First-principles data

formula; case; theory; remark; change in electron barrier height on polarisation reversal (pointing away from the electrode minus towards it) [eV]
ferroelectric o-phase (Pca21) Hf0.5Zr0.5O2 (001) layer between two grounded W (110) contacts; 8 cation planes thick, ordered alloy, bcc W strained to fit the film, abrupt single-domain model, polarization counted from cubic fluorite, with 1/2 O removed for each outermost cation at its top interface, at the bottom electrode; RPBE on r²SCAN+rVV10 geometries; "the same calculation in r2SCAN+rVV10 missed its lab check; includes any change in the interface's bonding"; -0.36
tetragonal (P4mm) PbTiO3(001) sandwiched between short-circuited Pt(001) electrodes; 17 cation planes thick, ending in TiO2, fcc Pt strained to fit the film, abrupt single-domain model, with Hf in place of all the outermost cations at its top interface, at the bottom electrode; RPBE on r²SCAN+rVV10 geometries; "the same calculation in r2SCAN+rVV10 missed its lab check; includes any change in the interface's bonding"; 0.56